Calculated properties

AlN (aluminium nitride), osmium substituting for aluminum, charge -2, spin 3/2, about C3v symmetry, nucleus: N with 4 Al at 1.87 to 1.91 Å, 3.51 Å from the atom with the most spin, mean of 6 alike by DD-PBE0 on HSE06 geometries → ¹⁴N Fermi contact hyperfine constant 1.55 MHz, ¹⁴N dipolar HFCC A_dip (A∥ = A_iso + 2A_dip) 0.29 MHz, ¹⁴N nuclear quadrupole coupling constant -0.09 MHz, integrated spin magnetization in the atom's Voronoi volume 0.021 electrons